{"formula": "NdBO3", "sg": "Pnma", "xc": "r²SCAN", "remark": "4f moments left out", "magnetic moment [μ_B/atom]": 0.00}
{"formula": "tungsten(IV) sulfide (WS2)", "sg": "P-62c", "xc": "HSE06+D3", "magnetic moment [μ_B/atom]": 0.00}
{"formula": "Pd3Ga", "sg": "Pm-3m", "xc": "r²SCAN", "magnetic moment [μ_B/atom]": 0.00}
{"formula": "ScSbTe", "sg": "P4/nmm", "xc": "r2SCAN+rVV10", "magnetic moment [μ_B/atom]": 0.00}
{"formula": "MgCo6Si6", "sg": "P6/mmm", "xc": "r²SCAN", "magnetic moment [μ_B/atom]": 0.00}
{"formula": "Zr3O4", "sg": "I-4m2", "xc": "r²SCAN", "magnetic moment [μ_B/atom]": 0.00}
{"formula": "thallium(I) metaphosphate (TlPO3)", "sg": "P-421c", "xc": "r²SCAN", "magnetic moment [μ_B/atom]": 0.00}
{"formula": "ScV3B8", "sg": "P6/mmm", "xc": "r²SCAN", "magnetic moment [μ_B/atom]": 0.00}